AuHf4Ir (space group P4/mmm, No. 123), (110)-oriented surface, 9.1-Å-thick slab by DFT-LDA → work function 3.69 eV
MnPdTe4, (010) film, about 8 Å thick ({11-20} on the underlying hexagonal axes), with Fe for the outermost Mn by DFT (r2SCAN) → work function 4.79 eV
MnPdS2 (space group R-3m, No. 166), (11-20)-oriented surface, 9.3-Å-thick slab by DFT (r2SCAN) → work function 5.05 eV
NbPd7 (space group I4/mmm, No. 139), (100)-oriented surface, 5.9-Å-thick slab by vdW-DF3-opt1 → work function 5.03 eV
Nb3Ru5Ti2, (100) film, ≈13-Å-thick layer, film plane {211} in the underlying cubic frame by DFT (PBEsol) → work function 4.13 eV
InSn (space group Pmmn, No. 59), (001)-oriented surface, 6.7-Å-thick slab by DFT (PBEsol) (remark: doubtful) → work function 4.23 eV
BaMg2Ag2Ga2 (space group R-3m), (10-11) surface, 11.6 Å film by HISS → work function 3.37 eV
CaGePd2Si (space group I4mm, No. 107), (100)-oriented surface, 8.4-Å-thick slab by DFT (r2SCAN) → work function 4.10 eV
Ti2AgAl3 (space group Cmmm), (010) surface, 6.2 Å film by DFT (r2SCAN) → work function 4.26 eV
Co3Zn (space group P4/mmm, No. 123), (110)-oriented surface, 5.3-Å-thick slab by SOGGA → work function 4.74 eV
AgAuCaIn (space group F-43m, No. 216), (110)-oriented surface, 9.8-Å-thick slab by hybrid DFT (HSE06) → work function 3.23 eV
zircon-type AsDyO4, (110)-oriented surface, 5.0-Å-thick slab by DFT (PBEsol) → work function 6.02 eV
CuGaHfPd (space group F-43m, No. 216), (110)-oriented surface, 8.8-Å-thick slab by r²SCAN+SOC → work function 4.35 eV
Pt3CuAl6 (space group P3m1), (11-20) surface, 8.4 Å film by DFT-LDA → work function 4.90 eV
In3Mg2Pd2 (space group C2/m, No. 12), (100)-oriented surface, 13.7-Å-thick slab by optB88-vdW → work function 3.93 eV
MoS5SeTa2 (space group Cm, No. 8), sheet, layer count 2 by r²SCAN+D3(BJ) (remark: doubtful) → work function 5.99 eV
Zr8CN2 (space group C2/m), (001) surface, 14.6 Å film by hybrid DFT (HSE06) → work function 4.13 eV
Mg5MnPt6 (space group Immm, No. 71), (001)-oriented surface, 12.4-Å-thick slab by hybrid DFT (HSE06) → work function 3.98 eV
CoNi4Pd3 (space group I4/mmm, No. 139), (100)-oriented surface, 5.5-Å-thick slab by DFT (PBEsol) → work function 5.00 eV
O4PtRu (space group P2_1/c, No. 14), (010)-oriented surface, 6.7-Å-thick slab by DFT (PBEsol) → work function 6.17 eV
Ir3Y (space group C2/m, No. 12), (100)-oriented surface, 12.9-Å-thick slab by DFT (r2SCAN) → work function 4.37 eV
Ir3Rh5 (space group P4/mmm, No. 123), (110)-oriented surface, 9.5-Å-thick slab by hybrid DFT (HSE06) → work function 5.40 eV
CaMn2NP, (100) film, ~7 Å thick, indexed on the ordered crystal's axes by HSE12s (remark: doubtful: this k-mesh is coarse for a metal) → work function 3.41 eV
Ni8V (space group I4/mmm, No. 139), (110)-oriented surface, 10.4-Å-thick slab by DFT (r2SCAN) → work function 4.79 eV
AsCoNi (space group F-43m, No. 216), (110)-oriented surface, 7.6-Å-thick slab by HSE03 → work function 4.80 eV
AuCo2CuSn4 (space group P-3m1, No. 164), (10-10)-oriented surface, 10.5-Å-thick slab by TM → work function 4.33 eV
Sr7Ca3 (space group P-1), (001) surface, 10.2 Å film by HSE12s → work function 2.72 eV
CrMn4Nb5 (space group P4/mmm, No. 123), (110)-oriented surface, 8.6-Å-thick slab by HSEsol (remark: doubtful) → work function 4.46 eV
Ga3Ir2NiTi3 (space group P-62m, No. 189), (10-10)-oriented surface, 18.4-Å-thick slab by vdW-DF-cx → work function 4.05 eV
Ti2TaMo3, (110) film, about 9 Å thick by vdW-DF2 → work function 4.15 eV
Hf4Se (space group I-42d, No. 122), (100)-oriented surface, 16.5-Å-thick slab by DFT (PBEsol) → work function 3.28 eV
Ag2V3S6Te (space group P-62m), (10-10) surface, 14.1 Å film by DFT-LDA → work function 4.93 eV